InP [F-43m], (111) surface, 20.5 Å slab, relaxed in the 1×1 cell, cut between atomic planes 2.56 Å apart, with In outermost on one side and P on the other, on the side cut with In outermost, for the outermost In atom by DFT-r2SCAN (remark: may depend on the slab's thickness) -> vertical shift from the bulk lattice site (positive towards the vacuum) 0.00 Å, in-plane displacement from the bulk position 0.00 Å, Bader effective charge Q 0.70 e, minimum In-P distance 2.547 Å, atomic moment μ_at 0.21 Bohr magnetons
amorphous InZnO_x (In/Zn = 5/1), In atom (bonded to 6 O at 2.07 to 2.63 Å), melt-quench model no. 5, without defects by r2SCAN with semicore states (remark: such values missed their lab check, which had only other elements; a learned potential made the glass) -> ¹¹⁵In quadrupolar coupling constant C_Q -209 MHz
SiO₂/Si₃N₄ interface, Si atom (bonded to 3 O at 1.59 to 1.83 Å and 1 N at 1.67 Å; 2.5 Å from the defect's centre; 1.2 Å into the amorphous SiO2 from the interface) at an O vacancy (charge +2; 0.2 Å into the amorphous SiO2 from the interface) in a stack by PBEsol ΔSCF on HSE06 geometries (remark: atoms' shifts narrowly missed their lab check; one small model of the interface; the defect has rebonded away from its first site; a final state kept from drawing electrons into an empty level; the frozen core made Si's shifts 12% too large in test molecules; includes this model's interface dipole) -> ΔE_B(Si 2p) referenced to the average line position inside the a-Si₃N₄ layer without the defect 2.99 eV, initial-state component of the Si 2p binding-energy shift, referenced to the average peak position inside the pristine a-Si₃N₄ 2.56 eV, final-state shift ΔE_FS(Si 2p) vs. the mean line inside a-Si₃N₄ without the defect 0.43 eV
Sn at the Rh/TaN coincidence phase boundary, (111) plane of Rh against the Ta-terminated (0001) plane of WC-type TaN, solute coverage 1 atom per 1.00 nm², 16:13 coincidence cell, 13.9° rotation, TaN strained 1.5% and 1.5% by DFT-r2SCAN (remark: not checked against measurements; an idealized interface, with no sites tried inside the TaN) -> minimum segregation energy over all sites, relative to a substitutional site in bulk Rh (negative if bound) -0.25 eV
isolated silver adatom on the (111) surface of iridium subjected to 1.5% tensile biaxial strain by RPBE (remark: the same calculation in r2SCAN+rVV10 missed its lab check on metal adatoms) -> E_b of the adatom relative to the free atom (negative = bound) -2.094 eV
bare InAs(110), band of the torsion of CH3 bonded to N (mixed with the In-N stretch of N bonded to two C and In; skeletal bend at N bonded to two C and In; one mode per cell) at the reacting site after the step SiMe3(NMe2) → SiMe3* + NMe2*, 1.6 nm² cell by r2SCAN+rVV10 (remark: the product may have lower forms) -> contribution of the assigned motion to the band 26 %
a-SiOₓ (x = 1.75, Si₄₀O₇₀ model), reaction Si-O + H2 → Si-H + H-O of one molecule with one Si-O bond, one typical bond, r = 1.61 Å, θ(Si–O–Si) = 123°, nearest neighbors of attacked Si: 4 O, of leaving O: 2 Si by r2SCAN+rVV10 (remark: not checked against measurements; the glass is a bond-switching model) -> encounter complex energy relative to the infinitely separated molecule and glass -0.09 eV
clean Ge(100)-p(2×2) surface with asymmetric dimers, surface Ge atom (bonded to 3 Ge, and to C of the adsorbate; 0.5 Å below the adsorbate-free surface's top heavy atom; one of 2 alike) beside intact adsorbed thiophene, adsorbed at a surface density of 0.78 × 10¹⁴ per cm² by PBEsol ΔSCF on r2SCAN+rVV10 geometries (remark: its lab check passed, but had no case like this; a 3p hole stands in for the 3d one) -> Ge 3d5/2 BE (vs. E_vac of the adsorbate-free surface, one-point calibration to experiment) 33.75 eV, Ge 3d5/2 relative binding energy (substrate line set to zero) -0.08 eV
Ru [Fm-3m], relaxed [111] tensile loading at a fixed hydrostatic pressure of 8 GPa, with the pressurized crystal as the stress and strain reference by DFT-PBEsol -> σ_true at 1% tensile strain 6.63 GPa, σ_true at 2.5% tensile strain 15.9 GPa
Ge4SeS3 [P-1], interstitial Cu, an ordered alloy by r2SCAN+rVV10 with HSE06 band edges (remark: a lower state may be missing; less sure for a partly filled d or f shell) -> trap level E_t − E_v (-/+) 1.10 eV, trap depth E_c − E_t (-/+) 0.52 eV
Ti diffusion along the fcc Al Σ3[1-10](112) STGB by RPBE (remark: the same calculation in r2SCAN missed its lab check) -> [1-10] diffusion activation energy, migration plus any defect formation 1.47 eV, [11-1] diffusion activation energy, migration plus any defect formation 1.80 eV, activation energy in the easiest direction minus the bulk value -0.59 eV, Q_gb,min − Q_bulk + E_seg -0.68 eV
zinc blende AlN co-doped with 4.17% Li and 4.17% P on the cation sites, no applied stress, one SQS realization with cell contents Al₄₄Li₂P₂N₄₈ by HSE06 on r2SCAN+rVV10 geometries (remark: this method missed its lab check) -> computed E_g (counting any defect levels) 2.1 eV
glassy Ga₂O₃, H atom (of a hydroxyl; nearest O at 1.011 and 1.47 Å; its O has Ga at 1.99 Å (which has 5 O), Ga at 2.04 Å (5 O), Ga at 2.04 Å (5 O)) at interstitial H (charge -1; as a hydroxyl; nearest metals Ga at 2.4 Å, Ga at 2.5 Å, Ga at 2.6 Å, Ga at 2.6 Å and Ga at 2.9 Å) by LAK on r2SCAN geometries (remark: such values missed their lab check, which had only other elements; a learned potential made the glass; metals trap two of the electrons; includes a lasting rearrangement of the glass) -> nuclear quadrupole coupling constant C_Q of ²H 0.158 MHz, electric-field-gradient (EFG) asymmetry η 0.10
Ru(0001)/amorphous SiO₂/Ru(0001) with an excess of 1.1 O atoms nm⁻², O atom (bonded to 1 Si at 1.58 Å and 1 La at 2.25 Å with an angle of 110°; bonded to the added La; 3.5 Å into the amorphous SiO2 from the electrode's outer plane) at La on Si's site (2.8 Å into the amorphous SiO2 from the electrode's outer plane) in a stack by LAK ΔSCF on r2SCAN geometries (remark: atoms' shifts narrowly missed their lab check; one small model of the interface; the oxide's binding energies are probably too high) -> O 1s XPS peak position in binding energy (E_F = 0, calibrated to one measured peak) 530.21 eV
gas-phase oxidative addition of Si₂H₆ to MoI₄ to form Mo(SiH₃)₂I₄ by r2SCAN-D4//ωB97X-D3(BJ) (remark: the same calculation in ωB97M-V missed its lab check on transition metals' reaction enthalpies; a species has a lower, rearranged form) -> reaction enthalpy ΔH_r (298 K) 123.0 kJ mol⁻¹
amorphous In-Ga-Zn-O (In:Ga:Zn = 3:2:1), Zn atom (bonded to 5 O; 3.75 Å from the defect) at an O vacancy (charge 0; the missing O was bonded to 1 In, 1 Ga and 2 Zn; nearest metals Ga at 1.7 Å, Zn at 2.0 Å, In at 2.4 Å, Zn at 2.5 Å and Ga at 3.2 Å) by DFT-r2SCAN (remark: such values missed their lab check; a learned potential made the glass) -> ⁶⁷Zn C_Q -7.6 MHz, electric-field-gradient (EFG) asymmetry η 0.81
additional Sc atom in organosilicate glass (SiCOH) containing one CH3 group for every three Si, charge state 0, ground-state site in each structural model, averaged over models by DD-PBE0 on r2SCAN geometries (remark: not checked against measurements; the glass is a bond-switching model) -> solution energy relative to a free scandium atom -2.00 eV
4H-SiC (0001) bearing a single OH on each uppermost Si atom, ordered monolayer of the aminosilane C15H33NSi (O-H* + R-SiMe2(NMe2) → O-SiMe2R* + HNMe2, R = undec-10-enyl), Γ = 2.44 molecules nm⁻², 1/cell by rev-vdW-DF2 (remark: not checked against measurements; on the hexagonally stacked one of this polytype's two terraces) -> ΔE_rxn per molecule (vs uncoated surface + gas, negative if favourable) -0.78 eV, area-normalised energy of reaction between the uncoated substrate and the vapour (negative when exothermic) -1.9 eV/nm²
alpha-cristobalite SiO₂ (101) surface carrying 4.9 × 10¹⁴ single silanols/cm², band of the rock of CH3 bonded to Si (the highest in wavenumber of 3 such; 3 modes per cell) at the reacting site before the step O-SiMe3* + ZnEt2 → O-ZnEt* + SiMe3Et (earlier: SiMe3(NMe2) binds at O-H and loses NMe2 as HNMe2), 1.6 nm² supercell by rev-vdW-DF2 (remark: such values missed their lab check in r2SCAN+rVV10) -> intensity-weighted mean harmonic frequency 839 cm⁻¹
wurtzite GaN [P63mc], vacancy of Ga next to interstitial F, net spin 0 μB at charge -2 and 1 μB at charge -3 by DD-r2SCAN (remark: a lower electronic state was found; one charge is never the lowest (negative U); one vibration describes it poorly; from an extrapolated curve; such barriers missed their lab check, and real ones can be far lower) -> Marcus-theory energy barrier to electron capture, initial charge -2 0.49 eV
amorphous Al2O3 on amorphous InGaZnO4, Ga atom (bonded to 4 O at 1.77 to 1.94 Å; 2.7 Å from the defect's centre; 0.5 Å into the amorphous InGaZnO4 from the interface) at an O vacancy (charge +2; 0.2 Å into the amorphous InGaZnO4 from the interface) in a stack by r2SCAN ΔSCF on HSE06 geometries (remark: atoms' shifts narrowly missed their lab check; one small model of the interface; includes a wider rearrangement of the stack; not converged with the cell's size) -> ΔE_B(Ga 2p) referenced to the average line position inside the a-InGaZnO₄ layer without the defect 0.73 eV
amorphous Ga-Zn oxide (Ga:Zn = 1:5), Ga atom (bonded to 4 O; 2.58 Å from the defect) at interstitial H (charge +1; as a hydroxyl; nearest metals Zn at 2.3 Å, Zn at 2.4 Å, Zn at 2.4 Å, Ga at 2.6 Å and Zn at 3.1 Å) by DFT-r2SCAN (remark: not checked against measurements; a learned potential made the glass; includes a lasting rearrangement of the glass; without the cell's charged background, about 0.2 eV higher per unit of positive charge; with the core hole its sign may differ) -> Ga 1s binding energy shift without final-state effects, relative to the Ga average in the defect-free film -0.27 eV, initial-state Ga 1s core-level binding energy shift relative to the same atom in the defect-free structure 0.47 eV
beta-Si₃N₄ [P6₃/m], carbon-hafnium pair (C_Si–Hf_Si), charge -3, spin 1/2, about C1 symmetry, nucleus: N with 1 C at 1.42 Å and 2 Si at 1.70 to 1.72 Å, 1.42 Å from the atom with the most spin by DD-PBE0 on HSE06 geometries -> ¹⁴N Fermi contact hyperfine constant 4.72 MHz, ¹⁴N dipolar HFCC A_dip (A∥ = A_iso + 2A_dip) 2.29 MHz, C_Q(¹⁴N) -2.81 MHz, spin-up minus spin-down electron count in the atom's Voronoi cell 0.049 electrons
monoclinic HfO₂, calcium-tantalum pair (Ca_Hf–Ta_Hf), charge -2, spin 1/2, about C1 symmetry, nucleus: Hf with 7 O at 2.04 to 2.24 Å, 3.58 Å from the atom with the most spin by DFT-HSE06 (remark: hardly checked against measurements for such a metal; the isotropic part lacks core polarization) -> smallest-magnitude principal value of the ¹⁷⁷Hf hyperfine tensor 5.33 MHz, ¹⁷⁷Hf A-tensor eigenvalue of intermediate magnitude 5.87 MHz, ¹⁷⁷Hf A-tensor eigenvalue of largest magnitude 6.22 MHz